DFT results

r²SCAN gives an O atom (bonded to 2 In and 1 Ga at 1.84 to 2.15 Å) (the higher in coupling of 2 such) in amorphous phase of In-Ga-Zn-O with 3:1:1 cation stoichiometry (melt-quench model no. 2, without defects) (remark: such values missed their lab check; a learned potential made the glass) a quadrupole coupling C_Q of ¹⁷O of 4.17 MHz and a field-gradient asymmetry η of 0.75.
r²SCAN with semicore states gives an O atom (bonded to 2 Ga and 1 Zn at 1.78 to 1.98 Å) in amorphous InGaZnO4 of low density (4.75 g/cm³) (defect-free, quenched sample 7) (remark: such values missed their lab check; a learned potential made the glass; the sign means little, as η is near 1) a quadrupole coupling C_Q of ¹⁷O of -4.57 MHz.
HSE06 on r²SCAN geometries predicts that an O atom (bonded to 3 In; to 4 In without the defect; 3.95 Å from the defect) at an O vacancy (charge 0; the missing O was bonded to 2 In and 2 Ga; nearest metals In at 1.9 Å, Ga at 2.2 Å, In at 2.3 Å, Ga at 2.4 Å and In at 2.9 Å) in amorphous phase of In-Ga-Zn-O with 3:2:1 cation stoichiometry (remark: such values missed their lab check; a learned potential made the glass) has a quadrupole coupling C_Q of ¹⁷O of 3.76 MHz.
LAK on r²SCAN geometries predicts that an O atom (bonded to 2 In and 2 Ga at 1.93 to 2.26 Å) in amorphous In-Ga oxide (In:Ga = 1:2) (defect-free, quenched sample 2) (remark: such values missed their lab check; a learned potential made the glass) has a quadrupole coupling C_Q of ¹⁷O of 2.07 MHz.